crystal	symmetry	theory	result
Y$_{3}$Co$_{2}$Ga	P4/mmm, tetragonal	r²SCAN+SOC	DOS near E$_{F}$ (about ±0.2 eV) 0.503 states/eV per atom; largest single-site spin moment (m$_{max}$) 1.523 μ_B; max. abs. orbital moment on a single atom 0.055 μ_B
OsInOCl$_{4}$	C2/m, monoclinic	SCAN+rVV10	DOS near E$_{F}$ (about ±0.2 eV) 0.306 states/eV per atom